BaHfTi2O7 (Imma), under an applied pressure of 16 GPa / PBEsol / hole mass (harmonic mean over directions): 0.704 m_e
MgZrO3 (P4mm) / PBE+D3(BJ) (remark: doubtful) / hole mass (harmonic mean over directions): 1.617 m_e
LaPbAlHfO6 (F-43m) / LDA / hole mass (harmonic mean over directions): 0.846 m_e
Ta3SbO10 (Pmm2) / LDA / hole mass (harmonic mean over directions): 1.912 m_e
GaScBN3 (P3m1), on the lattice of GaAlBN3 / PBE (remark: doubtful) / hole mass (harmonic mean over directions): 0.773 m_e
ordered In0.25Ga0.75S (P3m1) / r2SCAN+D3(BJ) / hole mass (harmonic mean over directions): 0.470 m_e
ScIn2GaO6 (R3), +2% biaxial strain in the (0001) plane / PBE / hole mass (harmonic mean over directions): 1.907 m_e / mean in-plane stress, positive in tension: 6.290 GPa
ordered Hf0.75Zr0.25O2 (Pmm2), under uniaxial strain of +1% in the [001] direction, other dimensions fixed / PBEsol (remark: doubtful) / hole mass (harmonic mean over directions): 1.206 m_e
HfSiC2 (Cm) / GLLB-SC / hole mass (harmonic mean over directions): 1.553 m_e
ordered KGeCl1.5Br1.5 (P-4m2), same cell size and shape as Rb2Ge2Cl3Br3 / PBEsol / hole mass (harmonic mean over directions): 0.035 m_e
LaYAl2O6 (P4/mmm) / PBE (remark: doubtful) / hole mass (harmonic mean over directions): 0.865 m_e
YSc2InN4 (R3m), -3.6% biaxial strain in the (0001) plane, other dimensions held / r2SCAN / hole mass (harmonic mean over directions): 0.411 m_e
PbCdSSe (R3m) / r2SCAN+rVV10 / hole mass (harmonic mean over directions): 0.539 m_e
ordered Ba0.5Sr0.5TiO3 (P4/mmm), uniaxial strain ε = +3% along [001] / PBE / hole mass (harmonic mean over directions): 1.188 m_e
Mg2CdZn3O6 (Cm) / rSCAN (remark: doubtful) / hole mass (harmonic mean over directions): 0.930 m_e
TiSi2O6 (C2), +2% (100) biaxial strain / PBE / hole mass (harmonic mean over directions): 2.530 m_e / energy relative to the unstrained cell: 1.888 meV/atom / mean in-plane stress, positive in tension: 0.950 GPa
Ga5AlAs6 (Cm), +1.5% (001) biaxial strain / revPBE+D3 / hole mass (harmonic mean over directions): 0.070 m_e
In3Al3P2As4 (Cm), +1.6% biaxial strain in the (010) plane, other dimensions held / PBEsol+D3 / hole mass (harmonic mean over directions): 0.149 m_e
ordered Cd0.5Zn0.5Se (P3m1) / PBEsol+D3 / hole mass (harmonic mean over directions): 0.210 m_e / shear modulus (Hill average): 16.68 GPa / Young's modulus (Hill average): 46.02 GPa / elastic constant C11: 83.24 GPa / elastic constant C12: 51.98 GPa
Ag2TaSbO6 (R-3), shear strain of +5.4% between the [1-100] and [0001] directions / LAK (remark: doubtful) / hole mass (harmonic mean over directions): 2.529 m_e
ordered AgInSe0.5S1.5 (C2) / PBEsol (remark: doubtful: the gap is so narrow that the bands may be inverted) / hole mass (harmonic mean over directions): 0.120 m_e
diantimony trioxide (Sb2O3) (Fdd2), same cell size and shape as Au2O3 / GLLB-SC / hole mass (harmonic mean over directions): 0.415 m_e
HfSi2N4 (Cc), uniaxial strain ε = -3.6% along [100] / r2SCAN / hole mass (harmonic mean over directions): 1.958 m_e / energy relative to the unstrained cell: 13.23 meV/atom / uniaxial stress, positive in tension: -11.18 GPa
Mg6Zn2Te7Se (Imm2), -2.25% biaxial strain in the (001) plane, other dimensions held / LDA / hole mass (harmonic mean over directions): 0.423 m_e